bare TiN(100) versus amorphous SiO2 with 4.1 OH per nm², initial uptake of RuO4 after the inhibitor CF3COOH (100 Pa; a full layer wherever it stays), precursor at 10 Pa / transition-state theory on optB88-vdW//r2SCAN+rVV10 (no better than guessing on published processes) (remark: r2SCAN+rVV10 missed its lab check on sticking probabilities; first steps on ideal surfaces, not a film's selectivity; one patch of a glass that a learned potential made; the limits are for a further step that takes 1 s or no time; the slab has a lower form; this approach missed its lab check on selectivity; uptake on TiN(100) is rough) / lower bound of log10 of the TiN(100)-to-SiO2 uptake-rate ratio at 150 °C: -16.8 / upper limit of lg(R_TiN(100)/R_SiO2) at T = 150 °C: -4.7